Computed values

monoclinic Sn5Si7 (space group Cm, no. 8), (001)-plane biaxial strain: -1% by r2SCAN+SOC => density of states N(E) averaged over approximately EF ± 0.4 eV 0.067 states/eV per atom
NiS (space group Fm-3m) by DFT-PBEsol => density of states N(E) averaged over approximately EF ± 0.4 eV 0.745 states/eV per atom, max. atomic spin moment ms 0.000 μB; vs experiment: NiS (B8, P63/mmc): ordered moment 1.5 μB (for Ni, 0 K)
hexagonal GaAl2Cr6MgAs3 (space group P-6m2, no. 187), (0001)-plane biaxial strain: +0.5% by TPSS => density of states N(E) averaged over approximately EF ± 0.4 eV 0.690 states/eV per atom
TiMo2VTe8 (space group Pm), -3.6% biaxial strain in the (001) plane by PBEsol+SOC => density of states N(E) averaged over approximately EF ± 0.4 eV 0.528 states/eV per atom
tetragonal NbZr2HfO8 (space group P-4m2, no. 115), at 8 gigapascals by DFT (r2SCAN) (remark: doubtful) => density of states N(E) averaged over approximately EF ± 0.4 eV 0.249 states/eV per atom
tetragonal NbVO4 (space group I-4m2, no. 119), ↑↓↑↓ spin stacking of (001) planes by DFT-PBEsol (remark: doubtful) => density of states N(E) averaged over approximately EF ± 0.4 eV 0.529 states/eV per atom
In2Al4N3Sb3 (space group P3m1), at 6 GPa by LAK => density of states N(E) averaged over approximately EF ± 0.4 eV 0.239 states/eV per atom
orthorhombic Sn3In5Au3Sb (space group Amm2, no. 38) by DFT (LDA) => density of states N(E) averaged over approximately EF ± 0.4 eV 0.413 states/eV per atom
Nb3MoSe8 (space group Pmm2), -3% biaxial strain in the (010) plane by DFT (r2SCAN) (remark: doubtful: the k-mesh, or the interpolation on it, may be too coarse) => density of states N(E) averaged over approximately EF ± 0.4 eV 0.596 states/eV per atom
trigonal In3CuAg2Au9 (space group P3m1, no. 156) by PW91 => density of states N(E) averaged over approximately EF ± 0.4 eV 0.326 states/eV per atom
hexagonal In4AuNi7 (space group P-6m2, no. 187), at 12 gigapascals by PW91 => density of states N(E) averaged over approximately EF ± 0.4 eV 0.603 states/eV per atom
MnP-type IrSi (space group Pnma) by DFT (LDA) => density of states N(E) averaged over approximately EF ± 0.4 eV 0.366 states/eV per atom
VMn3O8 (space group Pmmm), +1.5% biaxial strain in the (010) plane, other dimensions held by DFT (LDA) => density of states N(E) averaged over approximately EF ± 0.4 eV 0.354 states/eV per atom, degree of spin polarisation around EF 9.55 %, max. atomic spin moment ms 2.557 μB
trigonal Ta3WSe4Te4 (space group P3m1, no. 156), uniaxial [0001] strain of +0.5% by DFT (LDA) (remark: doubtful) => density of states N(E) averaged over approximately EF ± 0.4 eV 0.595 states/eV per atom
tetragonal S2MoO9 (space group P4/mmm, no. 123) by DFT-PBE => density of states N(E) averaged over approximately EF ± 0.4 eV 0.340 states/eV per atom
Al4Ta3C6 (space group R-3m) by TPSS => density of states N(E) averaged over approximately EF ± 0.4 eV 0.213 states/eV per atom
Ta3SnTe6 (space group P63/mcm) by WC (remark: doubtful) => density of states N(E) averaged over approximately EF ± 0.4 eV 0.374 states/eV per atom
tetragonal Ag4ScMg3 (space group P4/mmm, no. 123), P4/mmm configuration, 33% heteroatomic pairs by DFT (LDA) => density of states N(E) averaged over approximately EF ± 0.4 eV 0.405 states/eV per atom, relative energy E_rel (reference: Im-3m ordering) -47.34 meV atom⁻¹
TaGe2Sb (space group P3m1), on the lattice of VGe2Sb by r2SCAN+D3(BJ) => density of states N(E) averaged over approximately EF ± 0.4 eV 0.502 states/eV per atom
triclinic W2NbTaS8 (space group P1, no. 1), -3% biaxial strain in (100), no Poisson relaxation by vdW-DF2 (remark: doubtful: the average over energy may be far from the value at the Fermi level itself, and can even change the other way) => density of states N(E) averaged over approximately EF ± 0.4 eV 0.434 states/eV per atom
Sn2WMoS8 (space group Pmm2), -1.5% uniaxial strain along [100] by DFT (LDA) => density of states N(E) averaged over approximately EF ± 0.4 eV 0.359 states/eV per atom
trigonal Nb3ZrHf2N6 (space group P3m1, no. 156), +2% biaxial strain in (0001), no Poisson relaxation by WC => density of states N(E) averaged over approximately EF ± 0.4 eV 0.395 states/eV per atom
hexagonal ordered Ta0.5Nb0.5C (space group P-6, no. 174), with the lattice vectors of TaNbN2 by RPBE => density of states N(E) averaged over approximately EF ± 0.4 eV 0.579 states/eV per atom
monoclinic Mo2Nb2Se5Te3 (space group Pm, no. 6), ε = +1.6% along [001], all other strain components zero by r2SCAN+rVV10 => density of states N(E) averaged over approximately EF ± 0.4 eV 0.381 states/eV per atom, E_strain 0.598 meV atom⁻¹, applied uniaxial stress (σ > 0 for tension) 0.651 GPa